Simulation summary

Na2MoCl5F (Cm) / r2SCAN meta-GGA / density 2.747 g/cm³ / mean distance to the nearest neighbour 2.267 Å / lattice constant a 6.087 Å / lattice constant b 11.87 Å / lattice constant c 5.685 Å / β of the conventional cell 95.45 °